Simulation summary

| compound | space group | theory | result |
|---|---|---|---|
| Ca<sub>2</sub>Pd<sub>5</sub>Al<sub>2</sub>Sn | P4/mbm, #127 | r2SCAN | nearest-neighbour bond length d(Pd–Al) 2.47 Å; nearest-neighbour bond length d(Pd–Sn) 2.85 Å; nearest-neighbour bond length d(Ca–Al) 2.91 Å |
| La2Ir4BiSb3 | P-4m2 | r2SCAN | nearest-neighbour bond length d(Ir–Sb) 2.57 Å; nearest-neighbour bond length d(Ir–Bi) 2.68 Å; nearest-neighbour bond length d(La–Ir) 3.44 Å |
| C<sub>10</sub>H<sub>8</sub>Dy<sub>2</sub>N<sub>4</sub>O<sub>14</sub>S | C2/c, #15 | r2SCAN+rVV10 | nearest-neighbour bond length d(Dy–O) 2.28 Å |
| LaYPt<sub>2</sub>Ge<sub>4</sub> | Immm, #71 | r2SCAN | distance between nearest germanium atoms 2.45 Å; nearest-neighbour bond length d(Pt–Ge) 2.50 Å; nearest-neighbour bond length d(Y–Ge) 3.03 Å; nearest-neighbour bond length d(La–Ge) 3.31 Å |
| Sr<sub>2</sub>MnPt<sub>3</sub>As<sub>4</sub> | P-4m2, #115 | r2SCAN | nearest-neighbour bond length d(Pt–As) 2.52 Å; nearest-neighbour bond length d(Mn–As) 2.62 Å; nearest-neighbour bond length d(Sr–As) 3.34 Å |
| Y<sub>4</sub>Zn<sub>2</sub>S | C2/m, #12 | r2SCAN | distance between nearest zinc atoms 2.68 Å; nearest-neighbour bond length d(Y–S) 2.70 Å |
| Ba2Ni2In3 | C2/m | r2SCAN | nearest-neighbour bond length d(Ni–In) 2.64 Å; nearest-neighbour bond length d(Ba–Ni) 3.17 Å |
| ThTc<sub>4</sub>Ge<sub>2</sub> | Cmmm, #65 | r2SCAN | distance between nearest germanium atoms 2.54 Å; distance between nearest technetium atoms 2.54 Å; nearest-neighbour bond length d(Tc–Ge) 2.56 Å; nearest-neighbour bond length d(Th–Ge) 3.20 Å |
| Sc<sub>6</sub>CoP<sub>2</sub> | P-62m, #189 | r2SCAN | nearest-neighbour bond length d(Sc–Co) 2.60 Å; nearest-neighbour bond length d(Sc–P) 2.76 Å |
| Ba<sub>12</sub>PtAu<sub>5</sub> | C2/m, #12 | r2SCAN+rVV10 | nearest-neighbour bond length d(Ba–Pt) 3.12 Å; nearest-neighbour bond length d(Ba–Au) 3.23 Å |
| Y<sub>5</sub>Ga<sub>2</sub>Al | I4/mcm, #140 | r2SCAN | distance between nearest gallium atoms 2.65 Å; nearest-neighbour bond length d(Y–Ga) 3.06 Å; nearest-neighbour bond length d(Y–Al) 3.23 Å |
| MnGa2F6 | C2/c | r2SCAN+U | nearest-neighbour bond length d(Ga–F) 1.83 Å; nearest-neighbour bond length d(Mn–F) 2.10 Å |